HISS predicts that a neutral Cu interstitial in AuCuSn2 (P1) (24-atom cell) has a density of states within about 0.4 eV of the Fermi level of 0.304 states/eV per atom.
DFT (r2SCAN) gives AgAu5Zn3Ga6 (P31m) (middle pair) a density of states within about 0.4 eV of the Fermi level of 0.346 states/eV per atom.